- Pb2Bi2Cu2O4TeSe (No. 99): r²SCAN+rVV10 V/N 18.7 Å³ per atom